Calculated properties

gaseous RuF3
functional: PBE0-D3(BJ)
shortest Ru-F distance, centre to ligand: 1.842 Å
longest Ru-F bond length, centre to ligand: 1.857 Å
q_IAO of the central Ru: 1.57 e
QTAIM atomic charge q(Ru) at the central atom: 1.77 e

gaseous RuF5
functional: PBE0-D3(BJ)
shortest Ru-F distance, centre to ligand: 1.783 Å
longest Ru-F bond length, centre to ligand: 1.827 Å
q_IAO of the central Ru: 2.14 e
QTAIM atomic charge q(Ru) at the central atom: 2.51 e